First-principles data

Within r2SCAN+rVV10, amorphous Sb21Si15Te64 (remark: a learned potential made the glass) is found to have a density of 5.177 g/cm^3, a Young's modulus of 18.8 GPa, an average coordination number of 2.63, an avg. bond length of 2.729 Å and a formation energy per atom of 0.00467 eV/atom.
Within r²SCAN, Fe0.57Co0.3B0.13 metallic glass (remark: a learned potential made the glass) is found to have a density of 7.794 g/cm^3, an average coordination number of 12.4, an avg. bond length of 2.500 Å and a formation energy per atom of 0.0407 eV/atom.